DFT results

We ran r2SCAN ΔSCF on r2SCAN+rVV10 geometries on a B atom (in B2H5; bonded to 4 H and B) of the adsorbed product of the step O-H* + B2H6 → O-B2H5* + H2 on hydroxylated α-Al2O3(0001), with 15.3 bridging OH per nm² (coverage 0.73 per nm²) (remark: its lab check passed, but had no case like this; the product may have lower forms) and found that its B 1s binding energy (referenced to the vacuum level of the adsorbate-free surface, calibrated to one measured line) is 193.99 eV.